formula  space group  theory  remark  energy of formation [eV per atom]
Cu1 Ga1 Zn1  P4/nmm, No. 129  LDA  -  -0.02
Ga3 Hf2 Nb1 Ni6  Immm, No. 71  PBEsol  -  -0.52
HfW2C2  R-3m  LAK  doubtful: it includes the strain energy of another functional's geometry  -0.38
Mg1 Pb3 Se5 Sn1  R3m, No. 160  r2SCAN+SOC  doubtful: it includes the strain energy of another functional's geometry  -0.68
Al1 La2 Pt1  Amm2, No. 38  HSE06  -  -0.84
Ge1 Nb4 S4 Si3  I-42m, No. 121  LDA  doubtful: it includes the strain energy of another functional's geometry  -0.81
Hf2 Nb1 S12 V5  P1, No. 1  PBEsol  -  -1.04
La1 Pd1 Si1 Zn2  I4mm, No. 107  HSE06  -  -0.71
In2 S1 Si1  R-3m, No. 166  PET-MAD-S 1.6 (machine-learned potential)  -  -0.07
Hf1 Mo1 Se3 Te1  P3m1, No. 156  revTPSS  doubtful: it includes the strain energy of another functional's geometry  -0.82
LiTa2NbO8  C2  MACE-MPA-0 (machine-learned potential)  -  -2.88
Cl2 I2 Li1 Na3  C2, No. 5  r2SCAN  -  -1.75
As1 Mg1 P1 Sn1  I2_12_12_1, No. 24  PBEsol  -  -0.28
CuPt-type PdAg  -  HSE06  doubtful: it includes the strain energy of another functional's geometry  -0.12
MgHgSi2P4  I-4  PBEsol  -  -0.27
W3NbSi8  P4/mmm  PET-OMAD-S (machine-learned potential)  -  -0.48